Simulation summary

PtAg₄Cu₃ intermetallic (Pmmm) | GGA-PBEsol | K0: 150 GPa
HfZrN₂ (hafnium zirconium nitride) (P6̄m2) | PET-MAD-S 1.6 (machine-learned potential) | K0: 224 GPa
LaIrCoO₆ (lanthanum iridium cobalt oxide) (P312) | GGA-PBEsol | K0: 152 GPa
Al₂Nb₂C₃ (aluminum niobium carbide) (C2/m) | r²SCAN | K0: 195 GPa
Ba₂SrCaSe₃S (Pm) | GGA-PBEsol | K0: 45 GPa
Mg4YAg (Pmma) | PET-MAD-S 1.6 (machine-learned potential) | K0: 47 GPa
HfZrCuSi₄ (hafnium zirconium copper silicide) (Cmcm) | MACE-MPA-0 (machine-learned potential) | K0: 147 GPa
CaTlSCl (R3m) | r2SCAN+rVV10 | K0: 28 GPa
V₃WO₈ (vanadium tungsten oxide) (Immm) | PET-OMat-S (machine-learned potential) | K0: 198 GPa
W₄C₃Si (P6₃/mmc) | MACE-MPA-0 (machine-learned potential) | K0: 276 GPa
Ca2Zn3Al (P63/mmc) | PET-OMat-S (machine-learned potential) | K0: 47 GPa
Ti₅Ni₃ intermetallic (P4/mmm) | SevenNet-0 (machine-learned potential) | K0: 146 GPa